First-principles data

crystal & case & method & remark & result \\
\hline
subsurface P interstitial in W(100) & 1.2 P nm⁻², minimum-energy site for 2.15 Å ≤ depth ≤ 4.3 Å & BEEF-vdW on rescaled rev-vdW-DF2 geometries & the same calculation in rev-vdW-DF2 missed its lab check on pure metals; metastable, as a structure with a displaced host atom lies over 1 eV lower & absorption energy (P taken from gaseous PH3 minus 3/2 H2, negative if exothermic) 4.80 eV; energy relative to P on the surface 8.15 eV \\
subsurface H interstitial in Rh(110) & 1.6 H nm⁻², minimum-energy site for 2.15 Å ≤ depth ≤ 4.3 Å & r2SCAN+rVV10 on rescaled rev-vdW-DF2 geometries & - & absorption energy (H taken from gaseous ½ H2, negative if exothermic) 0.30 eV \\
interstitially dissolved Cl in the subsurface region of CoAl(110) terminated by Al and Co & 1.5 Cl nm⁻², minimum-energy site for 2.15 Å ≤ depth ≤ 4.3 Å & BEEF-vdW on rescaled rev-vdW-DF2 geometries & the same calculation in rev-vdW-DF2 missed its lab check on pure metals; magnetic, but relaxed without spin & absorption energy (Cl taken from gaseous HCl minus ½ H2, negative if exothermic) 7.18 eV; energy relative to Cl on the surface 8.50 eV \\
subsurface interstitial B under the Ni-terminated δ-Ni2Si(100) surface & b<a<c axes, B at 1.9 atoms per nm², lowest-energy site in the 2.15–4.3 Å depth range & r2SCAN+rVV10 on rescaled rev-vdW-DF2 geometries & the same calculation in rev-vdW-DF2 missed its lab check on pure metals; the clean slab may be magnetic; a host atom moved far off its site; metastable, as a structure with a displaced host atom lies lower & absorption energy (B taken from gaseous BH3 minus 3/2 H2, negative if exothermic) 0.71 eV \\
subsurface H interstitial in Pd(111) & 1.7 H nm⁻², minimum-energy site for 2.15 Å ≤ depth ≤ 4.3 Å & r2SCAN+rVV10 on rescaled rev-vdW-DF2 geometries & - & absorption energy (H taken from gaseous ½ H2, negative if exothermic) -0.10 eV \\
subsurface H interstitial in Si/Ti-terminated C54-TiSi2(131) & cell axes ordered a < b < c, 1.4 H/nm², most stable subsurface site (2.15–4.3 Å) & BEEF-vdW on rescaled rev-vdW-DF2 geometries & the same calculation in rev-vdW-DF2 missed its lab check on pure metals & absorption energy (H taken from gaseous ½ H2, negative if exothermic) 0.64 eV; energy relative to H on the surface 0.78 eV \\
C in a subsurface interstitial site of stepped Ru(10-15) & 1.0 C nm⁻², minimum-energy site for 2.15 Å ≤ depth ≤ 4.3 Å & BEEF-vdW on rescaled rev-vdW-DF2 geometries & the same calculation in rev-vdW-DF2 missed its lab check on pure metals & absorption energy (C taken from gaseous CH4 minus 2 H2, negative if exothermic) 2.68 eV; energy relative to C on the surface 1.49 eV \\
subsurface N_i in PtSi(011) (Si termination) & b<a<c axes, N at 1.3 atoms per nm², lowest-energy site in the 2.37–4.73 Å depth range & rev-vdW-DF2 & this method missed its lab check on pure metals & absorption energy (N taken from gaseous NH3 minus 3/2 H2, negative if exothermic) 2.31 eV \\
subsurface H interstitial in N-terminated ε-TaN(10-11) & 1.2 H nm⁻², minimum-energy subsurface site no deeper than 2.15 Å & r2SCAN+rVV10 on rescaled rev-vdW-DF2 geometries & the same calculation in rev-vdW-DF2 missed its lab check on pure metals & absorption energy (H taken from gaseous ½ H2, negative if exothermic) 0.34 eV; energy relative to H on the surface 1.36 eV \\
F in a subsurface interstitial site of stepped Ir(211) & 1.4 F nm⁻², minimum-energy site for 2.15 Å ≤ depth ≤ 4.3 Å & rev-vdW-DF2 & this method missed its lab check on pure metals; metastable, as a structure with a displaced host atom lies over 1 eV lower & absorption energy (F taken from gaseous HF minus ½ H2, negative if exothermic) 6.60 eV; energy relative to F on the surface 7.03 eV \\
subsurface C interstitial in Mo(111) & 1.9 C nm⁻², minimum-energy site for 2.15 Å ≤ depth ≤ 4.3 Å & rev-vdW-DF2 & this method missed its lab check on pure metals & absorption energy (C taken from gaseous CH4 minus 2 H2, negative if exothermic) 2.08 eV; energy relative to C on the surface 0.91 eV \\
interstitially dissolved B in the subsurface region of Ti5Si3(0001) terminated by Si and Ti & 2.1 B nm⁻², minimum-energy subsurface site no deeper than 2.15 Å & r2SCAN+rVV10 on rescaled rev-vdW-DF2 geometries & the same calculation in rev-vdW-DF2 missed its lab check on pure metals; the slab may have a lower magnetic state & absorption energy (B taken from gaseous BH3 minus 3/2 H2, negative if exothermic) -2.61 eV; energy relative to B on the surface -2.25 eV \\